Computed values

gaseous NO3, name: the neutral radical of the nitrato ligand / ωB97X-D3(BJ) / lowest net atomic charge on O from Hirshfeld population analysis -0.13 e / most positive Hirshfeld charge on a single O atom -0.07 e / Hirshfeld charge of the nitrogen atom 0.28 e / lowest Hirshfeld spin population among the oxygen atoms 0.05 / highest oxygen atomic spin population (Hirshfeld) 0.47 / unpaired spin population on nitrogen from Hirshfeld analysis 0.01